Computed values

With r2SCAN, we obtain for BaSmMn2O6 [Imm2] a formation energy of -2.7 eV/atom.